DFT-PBEsol predicts that substitutional chlorine on the boron site in barium hexaboride (space group Pm-3m, No. 221) (2.08% Cl doping) (remark: doubtful) has a net spin magnetic moment per cell of 0.296 Bohr magnetons and a maximum local spin moment of 0.015 Bohr magnetons.

r2SCAN+rVV10 predicts that Ru substituting for Hf in tetragonal SrHfO3 (space group I4/mcm) (1 in 6) has a net spin magnetic moment per cell of 2 Bohr magnetons and a maximum local spin moment of 1.270 Bohr magnetons.

r2SCAN+D3(BJ) predicts that substitutional niobium on the hafnium site (next to 4 Se and 2 Te) in ordered Hf0.75Zr0.25Se1.25Te0.75 (space group P1, No. 1) (1 out of 6) (remark: doubtful) has a net spin magnetic moment per cell of 0.917 Bohr magnetons and a maximum local spin moment of 0.681 Bohr magnetons.

DFT-r2SCAN gives a neutral La-on-K antisite in KLaFe2O6 (space group P4/mmm) (40-atom cell) (remark: doubtful) a net spin magnetic moment per cell of 32.64 Bohr magnetons.

DFT-HSE06 predicts that Fe substituting for Cu in ZrNiCuAl (space group F-43m) (1 in 8) (remark: doubtful) has a net spin magnetic moment per cell of 4.534 Bohr magnetons and a maximum local spin moment of 2.645 Bohr magnetons.

DFT-PBEsol gives substitutional tantalum on the titanium site in LiNbO3-type magnesium titanate (1 out of 8) a net spin magnetic moment per cell of 0.999 Bohr magnetons and a maximum local spin moment of 0.158 Bohr magnetons.

r2SCAN+rVV10 gives substitutional hafnium on the magnesium site in chalcopyrite magnesium silicon phosphide (space group I-42d, No. 122) (1 out of 10) a net spin magnetic moment per cell of 1.926 Bohr magnetons and a maximum local spin moment of 0.736 Bohr magnetons.

DFT-PBEsol gives substitutional indium on the tantalum site in tantalum pentoxide (space group Pmmn, No. 59) (12.5% In doping) (remark: doubtful: the moment doesn't fit the electron count, so bands are partly filled on this k-mesh) a net spin magnetic moment per cell of 0.720 Bohr magnetons and a maximum local spin moment of 0.119 Bohr magnetons.

DFT-r2SCAN predicts that As substituting for C in CN (space group Pnnm) (1 in 16) has a net spin magnetic moment per cell of 1 Bohr magnetons and a maximum local spin moment of 0.175 Bohr magnetons.

DFT-PBEsol predicts that N substituting for O (site 1 of 4) in Zr2TiGeO8 (space group Cmm2) (1 in 16) has a net spin magnetic moment per cell of 0.999 Bohr magnetons and a maximum local spin moment of 0.533 Bohr magnetons.

DFT-r2SCAN predicts that a neutral vacancy on the cadmium sublattice (site 2 of 4) in ordered Mg0.25Cd0.5Zn0.25O (space group P3m1, No. 156) (48-atom supercell) (remark: doubtful: the moment doesn't fit the electron count, so bands are partly filled on this k-mesh) has a net spin magnetic moment per cell of 1.741 Bohr magnetons and a maximum local spin moment of 0.359 Bohr magnetons.

PBEsol+D3 gives substitutional nitrogen on the oxygen site (4-fold site) in NaC2O2 (space group P21/c, No. 14) (6.25% N doping) a net spin magnetic moment per cell of 1 Bohr magnetons and a maximum local spin moment of 0.537 Bohr magnetons.

DFT (LDA) predicts that substitutional gallium on the zinc site in BeZn3S4 (space group P-43m, No. 215) (1 out of 12) has a net spin magnetic moment per cell of 0.923 Bohr magnetons and a maximum local spin moment of 0.251 Bohr magnetons.

TASK gives Pt substituting for Zn in kesterite Cu2ZnGeS4 (space group I-4) (1 in 5) a net spin magnetic moment per cell of 2 Bohr magnetons and a maximum local spin moment of 0.682 Bohr magnetons.

DFT-r2SCAN gives substitutional germanium on the arsenic site (site 4 of 7) in ordered In0.75Al0.25As0.875Sb0.125 (space group P3m1, No. 156) (14.3% Ge doping) (remark: doubtful) a net spin magnetic moment per cell of 0.136 Bohr magnetons and a maximum local spin moment of 0.052 Bohr magnetons.

DFT-PBEsol predicts that substitutional bismuth on the tin site in strontium stannate (space group Cmcm, No. 63) (1 out of 6) (remark: doubtful: the moment doesn't fit the electron count, so bands are partly filled on this k-mesh) has a net spin magnetic moment per cell of 0.778 Bohr magnetons and a maximum local spin moment of 0.108 Bohr magnetons.

TASK gives a neutral magnesium antisite on the silicon site in MgAg2SiS4 (space group I-42m, No. 121) (32-atom supercell) (remark: doubtful: the moment doesn't fit the electron count, so bands are partly filled on this k-mesh) a net spin magnetic moment per cell of 1.619 Bohr magnetons and a maximum local spin moment of 0.104 Bohr magnetons.

r2SCAN+D3(BJ) gives substitutional antimony on the silicon site in ordered ZrGe1.5Si0.5N4 (space group R3m, No. 160) (1 out of 4) a net spin magnetic moment per cell of 1 Bohr magnetons and a maximum local spin moment of 0.263 Bohr magnetons.

PBEsol+SOC gives a neutral Cd vacancy (site 2 of 4) in MgCd2S3 (space group Cm) (36-atom cell) (remark: doubtful: the moment doesn't fit the electron count, so bands are partly filled on this k-mesh) a net spin magnetic moment per cell of 1.743 Bohr magnetons, a maximum local spin moment of 0.198 Bohr magnetons and a maximum absolute site-resolved orbital moment m_orb of 0.003 Bohr magnetons.

DFT-PBEsol predicts that Bi substituting for Te in Ba2SeTe (space group R-3m) (1 in 7) has a net spin magnetic moment per cell of 1 Bohr magnetons and a maximum local spin moment of 0.493 Bohr magnetons.

DFT-r2SCAN gives a neutral vacancy on the manganese sublattice in Mn3Ir (space group Pm-3m, No. 221) (32-atom supercell) a net spin magnetic moment per cell of 96.49 Bohr magnetons and a maximum local spin moment of 4.119 Bohr magnetons.

DFT-r2SCAN predicts that substitutional indium on the tin site in CaSnF6 (space group Fm-3m, No. 225) (1 out of 4) has a net spin magnetic moment per cell of 1.001 Bohr magnetons and a maximum local spin moment of 0.125 Bohr magnetons.

DFT (LDA) predicts that a neutral vacancy on the cadmium sublattice (site 3 of 4) in ordered Cd0.8Zn0.2Se0.2Te0.8 (space group Cm, No. 8) (30-atom supercell) (remark: doubtful) has a net spin magnetic moment per cell of 0.483 Bohr magnetons and a maximum local spin moment of 0.103 Bohr magnetons.

OFR2 gives Nb substituting for La in MgLa2GeO6 (space group R-3) (1 in 8) a net spin magnetic moment per cell of 2 Bohr magnetons and a maximum local spin moment of 1.448 Bohr magnetons.